Within BEEF-vdW, a two-dimensional structure of RhPoBr (C2/m, monoclinic) (2 ML) is found to have an electron affinity of 4.39 eV. Within PBEsol+D3, the (010) surface of BiTeS (C2/m) (4.3 Å film) is found to have an electron affinity of 4.18 eV. SnZrO4 (1 0 0) (I-4m2, tetragonal) (5.9 Å thick film) was studied in HSE06, where its electron affinity equals 3.23 eV. ScNa2O6I (11-20) (R-3, rhombohedral) (5.5 Å thick film) was studied in HISS, where its electron affinity equals 3.46 eV. Within HSE06+D3, a two-dimensional structure of CBiO3 (R-3m, rhombohedral) (2 ML) is found to have an electron affinity of 2.73 eV. Within mBEEF, Sr3Si2As4 (0 0 1) (C2/c, monoclinic) (6.2 Å thick film) is found to have an electron affinity of 2.85 eV. AuSrP (11-20) (P-6m2, hexagonal) (6.4 Å thick film) was studied in r²SCAN, where its electron affinity equals 3.69 eV. Within HSE06, a neutral Sc-on-Bi antisite in a sheet of ScBiTe3 (35-atom cell) (remark: doubtful) is found to have an electron affinity of 4.56 eV. A two-dimensional structure of BiNO4 (Aem2, orthorhombic) (1-layer) was studied in SG4, where its electron affinity equals 5.18 eV. InLaOSe2 (1 1 0) (Aem2, orthorhombic) (7.9 Å thick film) was studied in r²SCAN, where its electron affinity equals 3.80 eV. ScYCS (11-20) (R3m, rhombohedral) (5.3 Å thick film) was studied in WC, where its electron affinity equals 2.72 eV. The (100) surface of Rb2CuAuCl2Br4 (I4/mmm) (11.1 Å film) was studied in HSE06, where its electron affinity equals 5.31 eV. Within HISS, a two-dimensional structure of 4H-AgI (P63mc, hexagonal) (4 ML) is found to have an electron affinity of 3.57 eV. MoAgLiO4 (1 0 0) (I-4, tetragonal) (12.6 Å thick film) was studied in r²SCAN, where its electron affinity equals 3.97 eV. The (100) surface of InAl5As6 (C2) (18.3 Å film) was studied in r²SCAN, where its electron affinity equals 4.20 eV. trirutile Cr2TeO6 (0 0 1) (9.1 Å thick film) was studied in PBEsol, where its electron affinity equals 5.79 eV.